Computed values

At the r²SCAN level, SrPt₄Ag (F-43m, no. 216) shows an electronic density of states near the Fermi level (within about 0.2 eV) of 0.533 states/eV per atom, an isotropically averaged Drude plasma energy of 4.382 eV and a ρ0λ averaged over transport directions of 14.78 10⁻¹⁶ Ω m².
According to HSE, MgRuGa (Cmcm, no. 63) has an electronic density of states near the Fermi level (within about 0.2 eV) of 0.259 states/eV per atom, a polycrystalline shear modulus in the Voigt-Reuss-Hill approximation of 60.26 GPa, an aggregate Young's modulus Y (VRH) of 142.1 GPa, a ν (Hill average) of 0.179, a speed of sound (longitudinal, polycrystalline) of 4.731 km s⁻¹ and a polycrystalline shear wave velocity of 2.958 km s⁻¹.